formula & system & method & remark & mean length of the stretching bonds [Å] \\
\hline
(101) surface of α-cristobalite SiO$_{2}$ with 4.9 Q³ silanols/nm² & band of the Si-O stretch of OH bonded to Si (mixed with the motion of the slab's own bonds; 3 modes per cell) at the reacting site after the step O-H* + SiMe3(NMe2) → O-SiMe3* + HNMe2, slab model with a cell area of 1.6 nm² & DFT-PBEsol & the product may have lower forms & 1.632 \\